| compound | case | functional | remark | shift of the vacuum level from the unmodified surface (against the potential deep in the slab) [eV] |
|---|---|---|---|---|
| initially bare β-Si3N4(10-10), after adsorbing 3.0 Cl per nm² | 1.32 nm² cell | HSE06//r2SCAN+rVV10 | a rebuilt layer, which a real surface needn't reach | -0.06 |
| initially bare amorphous HfO2, after adsorbing 7.5 HBr per nm² | 1.20 nm² cell | r2SCAN+rVV10 | a rebuilt layer, which a real surface needn't reach; one patch of a glass that a learned potential made | 1.14 |
| AlN(10-10) slab with 1.1 HF per nm² adsorbed on its originally bare surface | 0.93 nm² cell | HSE06//r2SCAN+rVV10 | - | 0.49 |
| Si(110), with one H on each top Si atom, after replacing 4.8 H per nm² by Cl | 1.25 nm² cell | r2SCAN+rVV10 | this method missed its lab check on level shifts | 0.81 |
| otherwise clean (10-10) surface of wurtzite ZnO at an adsorbed hydrogen coverage of 6.0 atoms nm⁻² | 1.34 nm² cell | HSE06//r2SCAN+rVV10 | - | 0.03 |
| initially bare α-Al2O3(0001), after adsorbing 5.1 HBr per nm² | 1.37 nm² cell | rev-vdW-DF2//r2SCAN+rVV10 | - | 2.12 |
| otherwise bare In2O3(111) slab in the bixbyite structure carrying 3.4 adsorbed HBr per nm² | 1.78 nm² cell | r2SCAN+rVV10 | - | 0.87 |
| α-cristobalite SiO2(101) with 4.9 single silanols per nm², after replacing 1.2 OH per nm² by Cl | 1.63 nm² cell | RPBE//r2SCAN+rVV10 | - | 0.14 |
| Si0.5Ge0.5(100)-(2×1), with one H on each dimer atom, after replacing 6.5 H per nm² by Br | 1.23 nm² cell | r2SCAN+rVV10 | one random arrangement of the alloy; this method missed its lab check on level shifts | 1.07 |
| initially bare anatase TiO2(101) surface at an adsorbed HF coverage of 0.9 nm⁻² | 1.16 nm² cell | RPBE//r2SCAN+rVV10 | - | 0.10 |
| rearranged, otherwise clean β-Ga2O3(010) slab with HF adsorbed at an areal density of 0.7 nm⁻² | 1.37 nm² cell | HSE06//r2SCAN+rVV10 | a rebuilt layer, which a real surface needn't reach | -0.30 |
| GaN(0001), with OH on three in four of the top Ga atoms and H2O on the rest, after replacing 2.9 OH per nm² by Cl | 1.05 nm² cell | RPBE//r2SCAN+rVV10 | the polar slab has an unscreened field; the starting surface has a lower form | 0.41 |